compound	symmetry	system	method	remark	result
am-InGaZnO4	-	Zn atom (neighbours O at 1.98, 2.03, 2.04 and 2.14 Å; H at 1.71 Å; nearest metal Ga at 2.84 Å; 1.71 Å from the defect) at interstitial H (charge -1; as H on metal; nearest metals Zn at 1.7 Å, Ga at 1.8 Å, Zn at 2.7 Å, Ga at 2.9 Å and Zn at 3.0 Å)	LAK on r2SCAN geometries	such values missed their lab check; a learned potential made the glass; usually not the lowest form at this charge	⁶⁷Zn NQCC (C_Q) -14.5 MHz; asymmetry parameter of the nuclear quadrupole interaction 0.79
gas-phase dissociative electron attachment e⁻ + Ti(vinyl)Cl3 → Ti(vinyl)Cl2⁻ (rearranged) + Cl	-	-	CCSD(T)//ωB97X-D3(BJ)	not checked against measurements; some of this molecule's thresholds have a large triples correction	reaction threshold energy from thermochemistry at 0 K 2.68 eV
elementary step MoO(NH)(OH)Cl2* → Mo(NH)(OH)Cl2* + O* on β-Mo2N(001) (Mo/N termination)	-	-	harmonic transition-state theory on r2SCAN+rVV10//rev-vdW-DF2	the same calculation in rev-vdW-DF2 missed its lab check on barriers	log10 k_f(200 °C) in s⁻¹ -2.3; log10 k_f(300 °C) in s⁻¹ 0.4; log10 k_f(400 °C) in s⁻¹ 2.3
4H-silicon carbide	-	nearest-neighbor V_Si–H_i pair, 4H structure, spin-1 center with net charge -1, h site of the Si sublattice, roughly C_3v symmetry	DD-PBE0 on HSE06 geometries	such values missed their lab check; not corrected for spin contamination	ZFS parameter D (spin-spin only) 1868 MHz; spin-spin ZFS parameter abs(E_SS) 0.00 MHz
HfCo2Si2	I4/mmm	monocrystalline, zero surface specularity, mean over crystallographic orientations	RPBE + a Boltzmann size-effect model	not checked against measurements; its bulk resistivity comes from a calculation that missed its lab check	resistivity at 295 K for a film thickness of 5 nm 31.2 uOhm cm; resistivity at 295 K for a film thickness of 10 nm 24.1 uOhm cm; resistivity at 295 K for a film thickness of 20 nm 20.2 uOhm cm; resistivity at 295 K for a film thickness of 50 nm 18.0 uOhm cm
methylated amorphous SiO2 (a model of SiOCH), with 2.8 Si-CH3 and 1.4 OH per nm²	-	reaction O-H* + Mo(MeCp)(CO)2(NO) → O-Mo(CO)2(NO)* + MeCpH (Mo(MeCp)(CO)2(NO) = dicarbonyl(methylcyclopentadienyl)(nitrosyl)molybdenum), 1.45 nm² cell	ωB97M-V//r2SCAN+rVV10	r2SCAN+rVV10 missed its lab check on barriers; one patch of a glass that a learned potential made; the slab may have a lower form	barrier height measured from the adsorbed state 1.68 eV; energy of the transition state with respect to the separated reactants 0.75 eV
gaseous CoCl2(NMe3)	-	name: dichloro(trimethylamine)cobalt	binary-encounter-Bethe (BEB) theory on Hartree-Fock orbitals with an ωB97M-V threshold	not checked against measurements; Hartree-Fock's electronic state may differ from DFT's	ionization rate constant K_iz for Maxwellian electrons at T_e = 2 eV 3.9e-16 m³/s; ionization rate constant K_iz for Maxwellian electrons at T_e = 3 eV 3.3e-15 m³/s; ionization rate constant K_iz for Maxwellian electrons at T_e = 5 eV 2.3e-14 m³/s; ionization rate constant K_iz for Maxwellian electrons at T_e = 10 eV 1.2e-13 m³/s
ZrO2:Gd,F (P21/c monoclinic) with 6.25% cation-site Gd and 3.12% anion-site F	-	fully relaxed, single Zr30Gd2O62F2 SQS	DFT (LDA)	not checked against measurements	average ion-clamped dielectric constant ε_∞ 5.17